Simulation summary

Calculations on aqueous SiF3-BH3⁻ (initial state, bond at the dash not yet attacked) with B3LYP-D4/C-PCM (remark: continuum solvation is poor at so high a charge) yield a Si(central)–B(leaving) bond length of 1.953 Å.